Simulation summary

1. Cd2MnSe3 in P6_3mc, No. 186, constrained to the Cd2MnS3 lattice: SOGGA density of states within about 0.4 eV of the Fermi level 0.188 states/eV per atom, spin polarisation near the Fermi level -49.85 %, largest spin moment on one atom 4.087 μB
2. AgInSe2 in Pmn2_1, No. 31: HSE density of states within about 0.4 eV of the Fermi level 0.038 states/eV per atom
3. Ta10CoCu in C2/m, No. 12: GGA-PBEsol density of states within about 0.4 eV of the Fermi level 0.778 states/eV per atom, spin polarisation near the Fermi level -1.70 %, shear modulus (Hill average) 67.87 GPa, Young's modulus (Hill average) 183.7 GPa, highest zone-centre vibration of the computed cell 192.5 cm⁻¹, largest spin moment on one atom 0.685 μB
4. CaY2Cu2Au in I4mm, No. 107, constrained to the CaY2Pt2Au lattice: GGA-PBEsol density of states within about 0.4 eV of the Fermi level 0.641 states/eV per atom
5. Al3Rh3Ni2PdZn3 in Imm2, No. 44: HSE density of states within about 0.4 eV of the Fermi level 0.245 states/eV per atom
6. ReCr5 in P2/m, No. 10: r²SCAN (remark: doubtful) density of states within about 0.4 eV of the Fermi level 0.554 states/eV per atom, spin polarisation near the Fermi level 27.04 %, highest zone-centre vibration of the computed cell 314.2 cm⁻¹, largest spin moment on one atom 2.373 μB
7. Ru4NiPdAl4 in Amm2, No. 38: r2SCAN+rVV10 density of states within about 0.4 eV of the Fermi level 0.966 states/eV per atom
8. FeSn2 in I4/mcm, No. 140: WC (remark: not the ground state) density of states within about 0.4 eV of the Fermi level 0.654 states/eV per atom, spin polarisation near the Fermi level -27.46 %, largest spin moment on one atom 1.814 μB; vs expt.: ordered moment 1.6 μB (tetragonal, for Fe, neutron diffraction)
9. ordered Pb2ZnSe2.5Te0.5 in P-3m1, No. 164: r2SCAN+SOC density of states within about 0.4 eV of the Fermi level 0.075 states/eV per atom
10. HgAl2 in Fm-3m: DFT-LDA density of states within about 0.4 eV of the Fermi level 0.254 states/eV per atom
11. PtAgCu3 in Cm, No. 8: DFT-LDA density of states within about 0.4 eV of the Fermi level 0.324 states/eV per atom
12. SnMo3S5Te3 in P3m1, No. 156: r2SCAN+D3(BJ) (remark: doubtful) density of states within about 0.4 eV of the Fermi level 0.189 states/eV per atom
13. K2AgF5 in P4/mmm, No. 123: r2SCAN+D3(BJ) density of states within about 0.4 eV of the Fermi level 0.423 states/eV per atom
14. TiMo5 in P2/m, No. 10: MS0 density of states within about 0.4 eV of the Fermi level 0.503 states/eV per atom
15. LiInMn2Sn2 in Imma: rev-vdW-DF2 density of states within about 0.4 eV of the Fermi level 0.674 states/eV per atom, largest spin moment on one atom 3.343 μB
16. V6Mo3MnCr2 in Cmmm, No. 65, +2.4% [010] uniaxial strain: DFT-LDA density of states within about 0.4 eV of the Fermi level 0.789 states/eV per atom
17. SrCu2O3 in Pmmn, No. 59, -1% [001] uniaxial strain: optB88-vdW density of states within about 0.4 eV of the Fermi level 0.297 states/eV per atom
18. Sc5TiW2Zn4 in I4mm: GGA-PBEsol density of states within about 0.4 eV of the Fermi level 1.069 states/eV per atom, highest zone-centre vibration of the computed cell 252.6 cm⁻¹
19. V2CAsP in P2/m, No. 10: r2SCAN+D3(BJ) density of states within about 0.4 eV of the Fermi level 0.416 states/eV per atom, highest zone-centre vibration of the computed cell 667.0 cm⁻¹
20. LaMnSi3 in Fmm2, No. 42: BLYP density of states within about 0.4 eV of the Fermi level 0.681 states/eV per atom
21. Sc3Rh3Fe2CoCd3 in Imm2, No. 44: DFT-LDA density of states within about 0.4 eV of the Fermi level 1.025 states/eV per atom, spin polarisation near the Fermi level -58.63 %, largest spin moment on one atom 2.151 μB
22. Ru3HgSiGe in I4/mmm, No. 139: r²SCAN density of states within about 0.4 eV of the Fermi level 0.607 states/eV per atom, shear modulus (Hill average) 76.09 GPa, Young's modulus (Hill average) 203.1 GPa, elastic constant C11 327.9 GPa, elastic constant C12 180.4 GPa, elastic constant C13 139.4 GPa
23. Ba3FeBi2O9 in P-3m1: HISS density of states within about 0.4 eV of the Fermi level 0.058 states/eV per atom, spin polarisation near the Fermi level -37.46 %, largest spin moment on one atom 4.196 μB
24. Ta5Ni in P2/m, No. 10: r²SCAN density of states within about 0.4 eV of the Fermi level 0.969 states/eV per atom, highest zone-centre vibration of the computed cell 194.0 cm⁻¹